Simulation summary

Formula & Symmetry & Method & Result \\
\hline
YPd2Zn2 & P21/m & r2SCAN meta-GGA & field gradient Vzz (Y) 7.59 ×10²¹ V/m²; field gradient's asymmetry (Y) 0.56 \\
Cu₃Al & I4/mmm & r2SCAN meta-GGA & bulk modulus 151 GPa \\
Ag2Au3 & I4/mmm & r2SCAN meta-GGA & mean interband ε2 from 800 to 2500 nm 14 \\
Ba3FeO4 & R-3c & r²SCAN+U & Curie Weiss temperature -0.33 K \\
Hf2PdAg3 & P4mm & r2SCAN meta-GGA & mean Bader basin volume (Hf) 14.3 Å³; mean Bader basin volume (Pd) 20.1 Å³; mean Bader basin volume (Ag) 19.7 Å³ \\
Ir₂MoGa & P4/mmm & r2SCAN meta-GGA & plasma frequency 5.97 eV; rms Fermi velocity 7.52 ×10⁵ m/s; resistivity times mean free path 11.7 ×10⁻¹⁶ Ω m²; lowest plasma frequency 5.88 eV; highest plasma frequency 6.14 eV; resistivity times mean free path along best axis 11.6 ×10⁻¹⁶ Ω m² \\
Ca₂InS₄ & P1̄ & r2SCAN meta-GGA & electron density of states mass 2.0 m_e; effective density of conduction states at 300 K 7.1e+19 per cm³; distance to the next conduction band 0.02 eV; hole mass 7.6 m_e; hole density of states mass 11 m_e; effective density of valence states at 300 K 8.9e+20 per cm³ \\
MgCd₂O₃ & P3̄m1 & r2SCAN meta-GGA & bulk modulus 152 GPa \\
Sr₃Sb₄ & Fdd2 & r²SCAN+rVV10 & gap slope with pressure -56.4 meV/GPa; computed gap slope with log volume 1.93 eV; computed least direct gap slope with log volume 2.25 eV; hydrostatic bulk modulus 34.3 GPa \\
Ca₅Sb₂ & C2/c & r²SCAN+rVV10 & states at the Fermi level 0.43 per eV per atom \\
Ca₂TiO₄ & Pnma & GW (G0W0 from r²SCAN) & computed band gap 6.7 eV \\
CaAg₂Zn & Cmcm & r2SCAN meta-GGA & field gradient Vzz (Ca) -0.88 ×10²¹ V/m²; field gradient's asymmetry (Ca) 0.55; quadrupole coupling size (Ca) 0.864 MHz; highest NQR line (Ca) 0.179 MHz; field gradient Vzz (Zn) 2.79 ×10²¹ V/m²; field gradient's asymmetry (Zn) 0.69 \\